DFT results

HSE06-D3(BJ)//r²SCAN+rVV10 gives the etch step (*NH)2(*O)SiF + H(g) → (*NH)(*O)SiHF + *NH• (H• breaking the Si-N back bond, from the Si side; NH in place of two of the site's O neighbours) on α-cristobalite SiO2(101) with 4.9 single silanols per nm² (1.63 nm² cell) (remark: this method missed its lab check on barriers; semilocal DFT tends to lower or remove radicals' barriers; the product is barely a minimum) a transition-state energy relative to the final state, ETS − EFS of 0.02 eV. HISS gives O vacancy in the vicinity of the a-InGaZnO₄/a-HfO₂ interface (6.7 Å into the amorphous InGaZnO4 from interface 2, total charge 0, reaction: the O vacancy + H2 → 2 H on its cations) (remark: one path at one site in one model; may include a change elsewhere in the stack; the products have a lower arrangement; not checked against measurements) a back-reaction barrier, Eb,rev of 1.13 eV. RPBE//r²SCAN+rVV10 predicts that the reaction AsH2C(CH3)3(g) → AsHC(CH3)3* + H* (dissociative adsorption) at two neighbouring rebonded atoms at a step's foot (bare Si and bare Si) on clean Si(001)-2×1 with rebonded SB steps (4.73 nm² cell) (remark: r2SCAN+rVV10 missed its lab check on barriers; a structure isn't fully relaxed; its electronic state is in doubt; the steps were kept buckled, though a level form with spins is lower in some methods) has a reverse barrier height Eb,rev of 1.16 eV. hybrid DFT (HSE06) gives a Si dangling bond (backed by three O) near the interface of SiO2 on Si0.75Ge0.25(001) strained to Si (3.6 Å into the amorphous SiO2 from interface 2, total charge 0, reaction: Si-F + H2O → Si-OH + HF) (remark: one path at one site in one model; the products have a lower arrangement; not checked against measurements) a back-reaction barrier, Eb,rev of 0.63 eV and an energy of reaction (final minus initial state) of 0.67 eV. DFT (r2SCAN) gives host Si-O bond close to the interface of an amorphous SiO₂ film on amorphous InGaZnO₄ (0.1 Å into the amorphous InGaZnO4 from interface 2, total charge 0, reaction: Si-O + H2 → Si-H + H-O) (remark: one path at one site in one model; an end point may not be fully relaxed; more than one step, with one saddle converged; the path dips below its end; the products have a lower arrangement; not checked against measurements) a back-reaction barrier, Eb,rev of 0.52 eV. DFT (r2SCAN) gives a near-interface C dangling bond with three Si neighbours in SiO₂ on the polar 4H-SiC surfaces (0.8 Å into the 4H-SiC from interface 2, the C face, (000-1), of 4H-SiC against SiO2, total charge +1, reaction: C-H → bare C + H in a nearby bond) (remark: one path at one site in one model; the same calculation in HSE06 missed its lab check) a back-reaction barrier, Eb,rev of 0.77 eV. r²SCAN+rVV10 predicts that the reaction GeH3* + H* → GeH2* + H2(g) (elimination from an adsorbed fragment; the group's H leaves with the other site's H) at two bonded surface atoms (Ge-GeH3 and Ge-H) on otherwise H-terminated Si(110) (A = 1.25 nm² per surface cell) (remark: not checked against measurements; may be too high, as the path was followed without spin; the path's product lies well above the lowest) has a reverse activation energy from the adsorbed products of 0.23 eV. rev-vdW-DF2//r²SCAN+rVV10 predicts that the etch step NF3(g) → F (on 2 Hf) + NF2 (on 1 Hf) (NF3 breaking its N-F bond) on unmodified (001) face of monoclinic-phase HfO₂ (surface area of 1.06 nm² per cell) (remark: not checked against measurements; its electronic state is in doubt; the surface is metastable, as it has a lower form) has a transition-state energy relative to the final state, ETS − EFS of 0.49 eV.